Simulation summary

According to r²SCAN+rVV10, initially unpassivated copper (100) surface with sulfur adsorbed to an areal density of 1.0 atoms/nm² (surface area of 1.01 nm² per cell) has a number of broken back bonds in the cell of 0.

According to r²SCAN+rVV10, initially unpassivated gold (100) surface with sulfur adsorbed to an areal density of 0.7 atoms/nm² (surface area of 1.34 nm² per cell) has a number of broken back bonds in the cell of 0.

According to r²SCAN+rVV10, hydroxylated anatase TiO2(001), with 4.7 terminal OH per nm², after adsorbing 4.7 HF per nm² (1.28 nm² cell) (remark: a rebuilt layer, which a real surface needn't reach) has a number of broken back bonds in the cell of 2.

According to r²SCAN+rVV10, initially unpassivated silver (100) surface with fluorine adsorbed to an areal density of 9.0 atoms/nm² (surface area of 1.33 nm² per cell) has a number of broken back bonds in the cell of 0.

At the r²SCAN+rVV10 level, the clean ZrN(100) surface after uptake of 9.5 Cl atoms/nm² (surface area of 0.84 nm² per cell) shows a number of broken back bonds in the cell of 0.

According to r²SCAN+rVV10, initially clean monoclinic WO<sub>3</sub>(001) with 0.9 O per nm² each replaced by 2 F (surface area of 1.08 nm² per cell) has a number of broken back bonds in the cell of 0.

According to r²SCAN+rVV10, initially adsorbate-free p(2×2) buckled-dimer Si<sub>0.5</sub>Ge<sub>0.5</sub>(100), bearing 13.1 adsorbed H atoms per nm² (surface area of 1.23 nm² per cell) (remark: a rebuilt layer, which a real surface needn't reach; one random arrangement of the alloy) has a number of broken back bonds in the cell of 4.

At the r²SCAN+rVV10 level, initially bare rutile GeO2(110), after replacing 3.7 O per nm² by S (surface area of 1.07 nm² per cell) (remark: a rebuilt layer, which a real surface needn't reach; sensitive to the slab's thickness) shows a number of broken back bonds in the cell of 2.

According to r²SCAN+rVV10, the GaN(0001) surface with 3/4 ML NH<sub>2</sub> and 1/4 ML NH<sub>3</sub> atop Ga, after substitution of Br for 2.9 NH<sub>2</sub> per nm² (surface area of 1.05 nm² per cell) (remark: a rebuilt layer, which a real surface needn't reach; the polar slab has an unscreened field) has a number of broken back bonds in the cell of 3.

According to r²SCAN+rVV10, initially bare (110)-oriented InP after a surface uptake of 6.1 × 10¹⁴ HCl/cm² (surface area of 1.47 nm² per cell) (remark: a rebuilt layer, which a real surface needn't reach) has a number of broken back bonds in the cell of 3.

At the r²SCAN+rVV10 level, H-terminated 4H-SiC(000-1) (one H per top C) with 3.1 H per nm² replaced by I (surface area of 0.98 nm² per cell) (remark: on the hexagonally stacked one of this polytype's two terraces) shows a number of broken back bonds in the cell of 0.

At the r²SCAN+rVV10 level, hydroxylated MgO(111), with 13.1 bridging OH per nm², after replacing 3.3 OH per nm² by Br (0.92 nm² cell) shows a number of broken back bonds in the cell of 0.

According to r²SCAN+rVV10, initially bare W(110), after adsorbing 10.6 Br per nm² (0.85 nm² cell) has a number of broken back bonds in the cell of 0.

According to r²SCAN+rVV10, Ge(110), H-capped at every top Ge atom, with Cl in place of 4.4 H per nm² (surface area of 1.36 nm² per cell) has a number of broken back bonds in the cell of 0.

At the r²SCAN+rVV10 level, β-Si<sub>3</sub>N<sub>4</sub>(10-10) after exchange of 2.3 N/nm² for Cl at a Cl:N ratio of 3:1, starting from the bare surface (surface area of 1.32 nm² per cell) (remark: a rebuilt layer, which a real surface needn't reach) shows a number of broken back bonds in the cell of 6.